First-principles data

Ga2La5 (space group C2/c) by r2SCAN+D3(BJ) -> E_form -0.39 eV per atom